{"formula": "Fe3Rh2Ga", "sg": "P-3m1", "xc": "PBE", "maximum on-site magnetic moment [Bohr magnetons]": 2.97, "saturation magnetization [T]": 1.37, "absolute value of the spin polarization at EF [%]": 2, "FM stabilisation energy against the most favourable competing order [meV per magnetic atom]": 40}
{"formula": "beta-zirconium nitride bromide", "xc": "r2SCAN+D4, averaged at 300 K", "average effective mass of holes [m_0]": 1.15}
{"formula": "YPd4In3", "sg": "Im-3m", "xc": "r2SCAN", "flat-surface absorptance averaged over the solar spectrum [%]": 36, "localized surface plasmon resonance quality factor −ε1/ε2 at 633 nm": 1.00, "reflectance (633 nm) [%]": 67, "daylight transmittance at a film thickness of 10 nm [%]": 47, "difference in reflectivity between polarization directions at a wavelength of 633 nm [points]": 0, "ratio of the two largest principal plasma energies (smaller/larger)": 1}
{"formula": "TaSbO4", "sg": "Cc", "xc": "r2SCAN", "formation energy from the elements [eV atom⁻¹]": -2.4}
{"formula": "Sr5Ca4C9S3", "sg": "P21", "xc": "BEEF-vdW", "crystallographic density Dx [g/cc]": 3.21}
{"formula": "ordered NbAs0.5P0.5", "sg": "P-6m2", "xc": "PBEsol", "e-ph-limited resistivity at 300 K, minimised over current direction [μΩ-cm]": 13.46, "resistivity anisotropy ρ_max/ρ_min": 2.72, "electron-phonon resistivity at 77 K in the Ziman approximation [μΩ-cm]": 2.26, "relative temperature coefficient of the electron-phonon resistivity, d(ln ρ)/dT, at 300 K [% per K]": 0.40, "electron momentum relaxation time at 300 K (Drude model) [fs]": 49.1, "Drude plasma frequency ωp from PBEsol [eV]": 2.07}
{"formula": "RbNaAsH", "sg": "P3m1", "xc": "GW (G0W0 from r2SCAN)", "calculated band gap [eV]": 2.2}
{"formula": "Li7AuN2", "sg": "Cmmm", "xc": "r2SCAN+rVV10", "crystallographic density Dx [g/cc]": 3.60, "energy relative to competing phases [meV/atom]": 25, "energy of cohesion [eV atom⁻¹]": 2.92}